First-principles data

Formula & System & Method & Remark & out-of-plane IR intensity per cell [km/mol] \\
\hline
(101) surface of α-cristobalite SiO$_2$ with 4.9 Q³ silanols/nm² & band of the antisymmetric C-H stretch of CH3 bonded to In (4 modes per cell) at the reacting site after the step O-SiMe3* + InMe3 → O-InMe2* + SiMe4 (earlier: SiMe3(NMe2) binds at O-H and loses NMe2 as HNMe2), 1.6 nm² cell & r²SCAN+rVV10 & not checked against measurements; the product may have lower forms & 13 \\